V3WAl2C2 (P3m1), (11-20) surface, 4.4 Å film
functional: DFT (PBEsol)
theoretical band gap: 0.00 eV

AgCu4 (P4/nmm), (110) surface, 7.6 Å film
functional: HSE12s
theoretical band gap: 0.00 eV